Calculated properties

## aqueous conversion of [Si(C7H5O3)(OH)3] (tetrahedral, singlet, ligand bound by 1 carboxyl O, protonated at phenolic O) to [Si(C7H4O3)(OH)2] (tetrahedral, singlet, ligand bound by 1 carboxyl O and 1 phenolic O), balanced by liquid water; ligand, in any protonation state: salicylate
ωB97M-V/SMD//B3LYP-D4 with no outer waters results
remark: not checked against measurements
standard Gibbs energy difference (products − reactants) at 25 °C: 9.0 kJ mol⁻¹